| formula | system | functional | remark | result |
|---|---|---|---|---|
| Ce-substituted Pca2₁ ZrO$_2$, 12.5% of cation sites | (111) film at +2% biaxial strain, one quasi-random Zr28Ce4O64 cell, single domain, axis 1 the long one and 3 along the polarization as counted from fluorite | GGA-PBEsol | not checked against measurements | piezoelectric coefficient e$_{33}$ -1.48 C/m2; piezoelectric coefficient e$_{31}$ -2.13 C/m2; piezoelectric coefficient e$_{32}$ -1.80 C/m2; piezoelectric coefficient e$_{15}$ -0.30 C/m2; piezoelectric coefficient e$_{24}$ 0.79 C/m2 |
| wurtzite GaN with Er on 33.3% of the cation sites | stress-free, one quasi-random Ga32Er16N48 cell, single domain | HSE06 | not checked against measurements | piezoelectric coefficient e$_{33}$ 1.74 C/m2; piezoelectric coefficient e$_{31}$ -0.60 C/m2; piezoelectric coefficient e$_{15}$ -0.30 C/m2; effective e$_{31}$ of a clamped film -1.52 C/m2 |
| polar orthorhombic (Pca21) HfO$_2$ with Ta on 6.25% of the cation sites and N on 3.12% of the anion sites | stress-free, one quasi-random Hf30Ta2O62N2 cell, single domain, axis 1 the long one and 3 along the polarization as counted from fluorite | r²SCAN | not checked against measurements | piezoelectric coefficient e$_{33}$ -1.26 C/m2; piezoelectric coefficient e$_{31}$ -2.16 C/m2; piezoelectric coefficient e$_{32}$ -1.60 C/m2; piezoelectric coefficient e$_{15}$ -0.38 C/m2; piezoelectric coefficient e$_{24}$ 0.69 C/m2 |
| In-doped wurtzite AlN with In on 8.33% of cation sites, confined to alternate (0001) planes | stress-free, Al44In4N48 cell, single domain | r²SCAN+rVV10 | not checked against measurements | piezoelectric coefficient e$_{33}$ 1.43 C/m2; piezoelectric coefficient e$_{31}$ -0.60 C/m2; piezoelectric coefficient e$_{15}$ -0.34 C/m2; effective e$_{31}$ of a clamped film -1.00 C/m2 |
| Zr-substituted Pca2₁ HfO$_2$, 50% of cation sites | stress-free, one quasi-random Hf16Zr16O64 cell, single domain, axis 1 the long one and 3 along the polarization as counted from fluorite | HSE06 | not checked against measurements | piezoelectric coefficient e$_{33}$ -1.35 C/m2; piezoelectric coefficient e$_{31}$ -1.92 C/m2; piezoelectric coefficient e$_{32}$ -1.59 C/m2; piezoelectric coefficient e$_{15}$ -0.31 C/m2; piezoelectric coefficient e$_{24}$ 0.59 C/m2 |
| Ca-Ti co-doped wurtzite AlN with 16.7% Ca and 16.7% Ti on the cation sites | (0001) film at +2% biaxial strain, one quasi-random Al32Ca8Ti8N48 cell, single domain | r²SCAN+rVV10 | not checked against measurements | piezoelectric coefficient e$_{33}$ 1.94 C/m2; piezoelectric coefficient e$_{31}$ -0.43 C/m2; piezoelectric coefficient e$_{15}$ -0.16 C/m2; effective e$_{31}$ of a clamped film -1.46 C/m2 |
| Pca2₁ HfO$_2$ with 6.25% La on cation sites, compensated by vacancies on 1.56% of O sites | (111) film at -1% biaxial strain, one quasi-random Hf30La2O63 cell, single domain, axis 1 the long one and 3 along the polarization as counted from fluorite | GGA-PBEsol | not checked against measurements | piezoelectric coefficient e$_{33}$ -1.47 C/m2; piezoelectric coefficient e$_{31}$ -1.32 C/m2; piezoelectric coefficient e$_{32}$ -1.44 C/m2; piezoelectric coefficient e$_{15}$ -0.26 C/m2; piezoelectric coefficient e$_{24}$ 0.65 C/m2 |
| polar orthorhombic (space group No. 29) ZrO$_2$ with Ca on 3.12% of cation sites, compensating V_O on 1.56% and uncompensated V_O on 1.56% of O sites | stress-free, one quasi-random Zr31CaO62 cell, single domain, axis 1 the long one and 3 along the polarization as counted from fluorite | HSE06 | not checked against measurements | piezoelectric coefficient e$_{33}$ -1.25 C/m2; piezoelectric coefficient e$_{31}$ -1.41 C/m2; piezoelectric coefficient e$_{32}$ -1.55 C/m2; piezoelectric coefficient e$_{15}$ -0.21 C/m2; piezoelectric coefficient e$_{24}$ 0.65 C/m2 |
| polar orthorhombic (Pca21) HfO2 with Sc on 6.25% of the cation sites and F on 3.12% of the anion sites | stress-free, one quasi-random Hf30Sc2O62F2 cell, single domain, axis 1 the long one and 3 along the polarization as counted from fluorite | HSE06 | not checked against measurements | piezoelectric coefficient e$_{33}$ -1.22 C/m2; piezoelectric coefficient e$_{31}$ -1.85 C/m2; piezoelectric coefficient e$_{32}$ -1.40 C/m2; piezoelectric coefficient e$_{15}$ -0.33 C/m2; piezoelectric coefficient e$_{24}$ 0.47 C/m2 |
| Ca-Zr co-doped wurtzite Al$_{0.75}$Sc$_{0.25}$N with 4.17% Ca and 4.17% Zr on the cation sites | stress-free, one quasi-random Al32Sc12Zr2Ca2N48 cell, single domain | r²SCAN+rVV10 | not checked against measurements | piezoelectric coefficient e$_{33}$ 2.31 C/m2; piezoelectric coefficient e$_{31}$ -0.72 C/m2; piezoelectric coefficient e$_{15}$ -0.31 C/m2; effective e$_{31}$ of a clamped film -2.03 C/m2 |
| polar orthorhombic (Pca21) Hf0.5Zr0.5O2 with Al on 3.12% of the cation sites, Sc on 3.12% of the cation sites and compensating vacancies on 1.56% of the O sites | stress-free, one quasi-random Hf15Zr15AlScO63 cell, single domain, axis 1 the long one and 3 along the polarization as counted from fluorite | r²SCAN+rVV10 | not checked against measurements | piezoelectric coefficient e$_{33}$ -1.46 C/m2; piezoelectric coefficient e$_{31}$ -1.67 C/m2; piezoelectric coefficient e$_{32}$ -1.60 C/m2; piezoelectric coefficient e$_{15}$ -0.21 C/m2; piezoelectric coefficient e$_{24}$ 0.71 C/m2 |
| Pca2₁ HfO$_2$ with 6.25% Er on cation sites, compensated by vacancies on 1.56% of O sites | (111) film at -2% biaxial strain, one quasi-random Hf30Er2O63 cell, single domain, axis 1 the long one and 3 along the polarization as counted from fluorite | r²SCAN | not checked against measurements | piezoelectric coefficient e$_{33}$ -1.41 C/m2; piezoelectric coefficient e$_{31}$ -1.09 C/m2; piezoelectric coefficient e$_{32}$ -1.40 C/m2; piezoelectric coefficient e$_{15}$ -0.13 C/m2; piezoelectric coefficient e$_{24}$ 0.69 C/m2 |